Simulation summary

## Pb4CGe3 (Amm2)
PET-OMAD-S (machine-learned potential) results
B0: 24 GPa

## ordered GaP0.2Sb0.8 (Imm2, no. 44)
DFT-PBEsol results
B0: 56 GPa

## magnesium scandium carbide (MgSc2C) (R-3m, no. 166)
MACE-MPA-0 (machine-learned potential) results
B0: 51 GPa

## Au2NiIn (I-4m2)
DFT-PBEsol results
B0: 155 GPa

## HfTi5Fe4Ni2 (I4/mmm)
DFT-PBEsol results
B0: 192 GPa

## ordered Mg0.25Cd0.5Zn0.25Te (P-42m, no. 111)
DFT-PBEsol results
B0: 42 GPa

## calcium tin telluride (CaSnTe2) (R-3m, no. 166)
PET-MAD-S 1.6 (machine-learned potential) results
B0: 39 GPa

## Pt2Cu2InSn (I4mm)
MACE-MPA-0 (machine-learned potential) results
B0: 119 GPa

## ZrGaGe2 (I4/mmm)
DFT-PBEsol results
B0: 104 GPa

## Sc2MgO4 (R3m)
rigid-ion Morse (force field) results
B0: 162 GPa

## LuNbO4 (Cmc21)
DFT-PBEsol results
B0: 102 GPa

## Mg-Ir-Zn compound MgIrZn (Amm2, no. 38)
DFT-PBEsol results
B0: 142 GPa